Formula  Space group  Functional  Kurtz–Perry effective second-harmonic generation coefficient dKP [pm/V]  max. d_SHG (all polarizations parallel) [pm/V]  Miller's delta [pm/V]
tetragonal BiAg2LaO2Se2  P4mm  DFT (r2SCAN)  108  127  0.213
tetragonal AlCo2Nb2Sb  I-42d  DFT (r2SCAN)  109  148  0.011
tetragonal RbLaSiC4N8  I-4  DFT (r2SCAN)  0.64  0.87  0.072
K3B3O4(OH)4·2H2O  Cmc21  DFT (r2SCAN)  0.33  0.63  0.142